RuH (Fm-3m), (110) surface, 8.4 Å film by DFT-LDA => calculated band gap 0.00 eV
(010)-oriented AlGaLaZn2 surface (Imm2), d_slab = 10.5 Å by HSE06 hybrid DFT => calculated band gap 0.00 eV
GeNb2Ti (Cmcm) by HSE12s => calculated band gap 0.00 eV
Zr6MnAu (Cmmm) by vdW-DF3-opt2 => calculated band gap 0.00 eV
GaO, slab cut parallel to the (110) plane, about 9 Å thick, with aluminum in place of the outermost gallium by HSE06 hybrid DFT (remark: doubtful: a missing or small moment may come from starting with too little spin, or none) => calculated band gap 0.00 eV
Bi2SnZn (I-42d) by HSE06 hybrid DFT => calculated band gap 0.00 eV
(11-20)-oriented GdPPt surface (P-6m2), d_slab = 8.2 Å by r2SCAN meta-GGA => calculated band gap 0.00 eV
(100)-oriented Ge4Ti3Zr2 surface (P2_1/c), d_slab = 13.0 Å by SOGGA => calculated band gap 0.00 eV